Computed values

Q: What does r²SCAN give for Al substituting for Mg in MgPd2Ga in Fm-3m (1 in 8)?
A: The lattice parameter a is 6.193 Å, the average nearest-neighbor distance at the 8-coordinate dopant site is 2.598 Å and the relative change in volume per atom is -0.292 %.

Task: estimate the r²SCAN result for CaSc$_4$NiO$_8$ in R3m, no. 160.
Answer: lattice parameter a 6.335 Å and cell length c 15.11 Å